DFT results

compound; symmetry; functional; remark; result
IrGa2Al; Cmcm; r²SCAN; -; "absorption of a small sphere in water (400 to 700 nm) 13 μm²/μm³; absorption of a small sphere in water (700 to 1350 nm) 6.5 μm²/μm³"
Cs2UOI5; I4mm; r²SCAN+U; -; "nearest neighbours (U–O) 1.79 Å; nearest neighbours (U–I) 2.97 Å; nearest neighbours (Cs–I) 4.15 Å"
GdRuCu; Imma; r²SCAN; -; "mean Bader charge (Gd) 1.35 e; mean Bader charge (Ru) -0.91 e; mean Bader charge (Cu) -0.44 e"
orthorhombic palladium copper germanide (Pd3CuGe2); Ibam; r²SCAN; -; "colour CIELAB (L*) 78; colour CIELAB (a*) 4; colour CIELAB (b*) 4; colour CIELAB (C*) 6"
Mg2Rh4GaSn; P4/mmm; r²SCAN; -; resistivity times mean free path along worst axis 21.7 ×10⁻¹⁶ Ω m²
Lu2ZnO4; C2/m; r²SCAN; -; "elastic constant (C11) 257 GPa; elastic constant (C12) 120 GPa; elastic constant (C13) 88.2 GPa; elastic constant (C22) 209 GPa; elastic constant (C23) 87.8 GPa; elastic constant (C33) 241 GPa"
cubic samarium ruthenium germanide (Sm3Ru4Ge13); Pm-3n; r²SCAN; metallic, and in good metals electrons carry most of the heat; "bulk over shear modulus 1.96; longitudinal sound speed 4.97 km/s; transverse sound speed 2.73 km/s; mean sound speed 3.05 km/s; Debye temperature 343 K; minimum lattice thermal conductivity 0.83 W/(m K)"
monoclinic Li4VBr6F; Cm; r²SCAN+U+rVV10; -; "hole mass (at 25° from [101]) 4.1 m_e; hole mass (along b) 12 m_e; hole mass (at 9° from [10−1]) 16 m_e"
tetragonal cesium germanide (CsGe); I41/acd; HSE06; -; "calculated least direct gap 1.51 eV; calculated band gap with spin-orbit coupling 1.51 eV"
trigonal MgZrPd2Zn2 intermetallic; P-3m1; r²SCAN; -; states at the Fermi level 0.65 per eV per atom
rhombohedral RaNi2(AsO4)2; R-3; r²SCAN+U; -; energy of formation -1.84 eV per atom
hexagonal close-packed Tc; -; r²SCAN; -; nearest neighbours (Tc–Tc) 2.70 Å
hexagonal Ba(ClO4)2·3H2O; P63/m; r²SCAN; -; "electron mass (in the ab plane) 0.60 m_e; electron mass (along c) 0.49 m_e"
monoclinic Y3Au4Ga2 intermetallic; C2/m; r²SCAN; -; "field gradient Vzz (Ga) 11.4 ×10²¹ V/m²; field gradient's asymmetry (Ga) 0.20; quadrupole coupling size (Ga) 47.3 MHz; highest NQR line (Ga) 23.8 MHz"
wolframite-type InVO4; P2/c; HSE06; -; calculated band gap 3.04 eV
tetragonal Ni5SbAs; P4/mmm; r²SCAN; -; "resistivity times mean free path along worst axis 11.9 ×10⁻¹⁶ Ω m²; spin polarisation of current 23 %"